Benchmark for Fe3C (Pnma)

Net moment: experiment: 1.2 μB (saturation moment per atom, cementite, 291 K, average per Fe atom at 18 C) | calculated: LDA 1.348 μB/atom; PBEsol 1.237 μB/atom; PW91 1.246 μB/atom; revPBE 1.377 μB/atom; r2SCAN 1.593 μB/atom; MVS 1.667 μB/atom; PBE 1.136 μB/atom; WC 1.225 μB/atom
Band gap: experiment: 0 eV (a metal, no gap) | calculated: PBE 0.00 eV; revPBE 0.00 eV; MVS 0.00 eV; PW91 0.00 eV; LDA 0.00 eV
Formation energy: experiment: 25.1 kJ/mol, or 0.065 eV/atom (formation enthalpy, 298 K); 21 kJ/mol, or 0.0544 eV/atom (formation enthalpy, cementite); 25.1 kJ/mol, or 0.06504 eV/atom (formation enthalpy, 298 K) | calculated: PBEsol -0.033 eV/atom; MACE-MPA-0 (machine-learned potential) 0.023 eV/atom